Compound & System & Method & Remark & Oxygen 1s core-level binding energy minus its mean value in the film without defects [eV] \\
\hline
a-InGaZnO4 (low density, 4.75 g/cc) & O atom (of a hydroxyl; neighbours Ga at 1.89 Å (which has 4 O), In at 2.17 Å (5 O); H at 0.977 Å; 0.98 Å from the defect) at interstitial H (charge +1; as a hydroxyl; nearest metals Ga at 2.5 Å, Ga at 2.7 Å, In at 2.8 Å, Ga at 3.3 Å and Ga at 3.9 Å) & r2SCAN ΔSCF & a learned potential made the glass; includes a lasting rearrangement of the glass; without the cell's charged background, about 0.2 eV higher per unit of positive charge & 1.42 \\